InGaZnO<sub>4</sub> in a low-density amorphous state at 5.24 g/cm³, In atom (bonded to 6 O; to 5 O without the defect; 2.45 Å from the defect) at interstitial H (charge +1; as a hydroxyl; nearest metals In at 2.4 Å, In at 2.6 Å, Ga at 2.9 Å, Ga at 3.0 Å and Zn at 3.2 Å); r2SCAN meta-GGA (remark: not checked against measurements; a learned potential made the glass; without the cell's charged background, about 0.2 eV higher per unit of positive charge; with the core hole its sign may differ); In 1s binding energy shift in the initial-state approximation, relative to the In mean in the pristine film: 0.09 eV; In 1s binding energy shift without final-state effects, relative to the same atom in the absence of the defect: 0.18 eV